crystal & case & theory & remark & transition level above valence band of monoclinic HfO2 (+2/+1) [eV] & transition level above valence band of monoclinic HfO2 (+1/0) [eV] \\
\hline
O vacancy near the interface between monoclinic HfO2(001) and amorphous SiO2, HfO2 on top & m-HfO2 side of interface 2, defect-interface separation 0.5 Å & HISS & one site in one model; includes a wider rearrangement of the stack; the same calculation in HSE06 missed its lab check & 3.78 & 3.98 \\